First-principles data

* gas-phase reaction Mg(OMe)2 + NH3 → Mg(NH2)(OMe) + MeOH: transition-state theory on ωB97M(2)//PBE0-D3(BJ) (remark: not checked against measurements; the saddle lies below the separated products; the reactants first form a complex; the barrier from the reactants' complex may be much higher) log10 of the rate per molecule in s⁻¹ under 100 Pa of the co-reactant (200 °C) 2.2, log10 of the rate per molecule in s⁻¹ under 100 Pa of the co-reactant (300 °C) 3.3, log10 of the rate per molecule in s⁻¹ under 100 Pa of the co-reactant (400 °C) 4.1
* gas-phase reaction Ga(Me-amd)3 + H2O → Ga(OH)(Me-amd)2 + HMe-amd, Me-amd: N,N'-dimethylacetamidinato: transition-state theory on ωB97M(2)//PBE0-D3(BJ) (remark: not checked against measurements; the saddle lies below the separated products; the reactants first form a complex; the barrier from the reactants' complex may be much higher) log10 of the rate per molecule in s⁻¹ under 100 Pa of the co-reactant (200 °C) 5.5, log10 of the rate per molecule in s⁻¹ under 100 Pa of the co-reactant (300 °C) 4.7, log10 of the rate per molecule in s⁻¹ under 100 Pa of the co-reactant (400 °C) 4.2